W [Im-3m, #229], Ar at a vacancy trap site, p(Ar) = 1 bar, vacancies in thermal equilibrium, compound formation neglected by PBEsol on rescaled r2SCAN geometries (remark: not checked against measurements) -> common logarithm of the equilibrium Ar-to-host atom ratio in solid solution at 100 °C -127.2, common logarithm of the equilibrium Ar-to-host atom ratio in solid solution at 400 °C -73.3, common logarithm of the equilibrium Ar-to-host atom ratio in solid solution at 800 °C -48.2